Crystal & Symmetry & Case & Method & Remark & Highest Γ-point phonon frequency [cm⁻¹] \\
\hline
ScInN2 (scandium indium nitride) & #166 & - & DFT (PBEsol) & without LO-TO splitting & 582 \\
As3Sb & #6 & - & PET-OMAD-S+D3(BJ) (machine-learned potential) & without LO-TO splitting & 207 \\
Zr2N2ClBr & #25 & (001) biaxial strain, ε_∥ = +1.6%, ε_⊥ = 0 & PBE+D3(BJ) & without LO-TO splitting & 608 \\
Ga8P3NAs4 & R3m & - & DFT (PBEsol) & without LO-TO splitting & 428 \\